First-principles data

According to r2SCAN ΔSCF, an O atom (neighbours Ga at 1.80 Å (which has 4 O), Zn at 2.06 Å (4 O), In at 2.17 Å (6 O)) in InGaZnO₄ in a low-density amorphous state at 5.53 g/cm³ (pristine, quenched model 1) (remark: not checked against measurements; a learned potential made the glass) has a core-level O 1s binding-energy shift (relative to its element's mean in the defect-free film) of 0.00 eV.